- CuAl3P2Se2 [P-4m2]: GGA-PBEsol bulk modulus 80 GPa
- InAl3P2Sb2 [R3m]: GGA-PBEsol bulk modulus 62 GPa
- Zn7Se6Te [Imm2]: GGA-PBEsol bulk modulus 62 GPa
- Ga2AlTe3 [C2/m, #12]: rVV10 bulk modulus 25 GPa
- Cd3Zn3Se5Te [P3m1, #156]: PET-MAD-S 1.6 (machine-learned potential) bulk modulus 51 GPa
- CaGa2O4 [Fd-3m, #227]: DFT-LDA bulk modulus 172 GPa
- Co4Pt2Ni2AlSi3 [Fmm2, #42]: GGA-PBEsol bulk modulus 193 GPa
- MgCuNiAl [F-43m, #216]: HSE bulk modulus 111 GPa
- RhAsTe [P213]: r²SCAN bulk modulus 129 GPa
- AgZrRuRh [F-43m, #216]: GGA-PBEsol bulk modulus 193 GPa
- KTl2AlF6 [Fm-3m, #225]: BLYP (remark: doubtful: the cell is unstable against strain in DFT) bulk modulus 39 GPa
- As4O2Se3S [P1]: HSE06+D3(BJ) bulk modulus 21 GPa